Computed values

1. orthorhombic K2SI3Br3 (Fmm2): DFT-PBEsol effective mass of electrons 0.21 m_0
2. Ta3TiCr2Pt2 (I4mm): DFT (LDA) average DOS within approximately ±0.2 eV of the Fermi level 0.779 states/eV per atom
3. tetragonal PbCuSeF (P4/nmm): DFT-PBEsol wavenumber of the lowest-lying optical phonon at the Brillouin zone centre (negative if imaginary) 37.76 cm^-1
4. rhombohedral MgMoN2 (R-3m): DFT-PBEsol single-crystal elastic constant C13 150.7 GPa, single-crystal elastic constant C33 429.7 GPa, single-crystal elastic constant C44 147.7 GPa, polycrystalline Poisson's ratio ν (Hill average) 0.240, vL (polycrystal) 8.421 km s⁻¹, shear sound speed (polycrystalline) 4.923 km s⁻¹
5. tetragonal NaAlSiO4 (I-4), ordered, space group I-4, 33% unlike pairs: r2SCANh (remark: doubtful: it includes the strain energy of another functional's geometry) total energy minus that of the I-4 configuration in which 100% of pairs are unlike 93.53 meV per atom
6. orthorhombic Sn2Cd2S3Se (Pmm2): MACE-MPA-0 (machine-learned potential) wavenumber of the lowest-lying optical phonon at the Brillouin zone centre (negative if imaginary) 17.65 cm^-1
7. rhombohedral CaTlInPbBr6 (R3): PET-OMat-S (machine-learned potential) V/N 38.2 Å³/atom
8. MgHF (Pmn21): LAK effective mass of electrons 0.71 m_0
9. triclinic Zn6S2Te3Se (P1): DFT-r2SCAN effective mass of electrons 0.14 m_0
10. tetragonal LaBi2O4Cl (P4/mmm): DFT-r2SCAN effective mass of electrons 0.30 m_0
11. trigonal VSnS3Se (P3m1): HSE06+D3(BJ) average DOS within approximately ±0.4 eV of the Fermi level 0.196 states/eV per atom, electron spin polarization in an energy window around EF 29.18 %, max. atomic spin moment ms 1.390 μ_B
12. tetragonal Pr2Hf2O5S2 (I4/mmm): MACE-MPA-0 (machine-learned potential) V/N 17.7 Å³/atom
13. tetragonal CsRb2ReO4 (P-42c): DFT-HSE06 (remark: doubtful: it includes the strain energy of another functional's geometry) relative energy E_rel (reference: I-4 ordering) 3.439 meV per atom
14. Cu2CdHfSe4 (P1): DFT-PBEsol V/N 23.7 Å³/atom
15. monoclinic CaK2I4 (C2/m): EV93 ε∞ (isotropic average) 3.194, static refractive index n(0) averaged over directions 1.787
16. monoclinic YTaN2O (C2/m): DFT (LDA) (remark: doubtful: it includes the strain energy of another functional's geometry) structural energy difference relative to the Fmmm form -15.62 meV per atom
17. tetragonal MgAg2ZrSe4 (I-4), constrained to the MgAg2TiSe4 lattice: HSE12s Debye temperature from elastic constants 144.0 K
18. HfTaGe (P4/nmm): DFT-PBEsol (remark: doubtful: two programs disagree under PBEsol) 589 nm extinction coefficient 2.945
19. WCuNi6 (P4/mmm): DFT-HSE06 calculated energy band gap 0.00 eV
20. LiNbO3-type ZnPbO3 (R3c): DFT-r2SCAN V/N 12.2 Å³/atom
21. ZnBi2 (P-3m1): DFT-PBEsol (remark: doubtful: the cells may differ in a second way, such as a distortion that only some of them made, so their differences needn't come from the stated change) average DOS within approximately ±0.2 eV of the Fermi level 0.510 states/eV per atom
22. monoclinic Ba2BiSbO6 (Cm): TASK (remark: doubtful) 589 nm extinction coefficient 0.274
23. monoclinic Cs2Mg2KTlTe4 (Cm): N12 harmonic mean of the directional hole effective masses 0.748 m_0
24. orthorhombic Ba5ZnCd5 (Amm2), +1% isotropic strain within the (001) plane: DFT-r2SCAN average DOS within approximately ±0.4 eV of the Fermi level 0.866 states/eV per atom, strain-induced change in total energy 0.772 meV per atom, mean in-plane stress σ∥ (positive = tensile) 0.367 GPa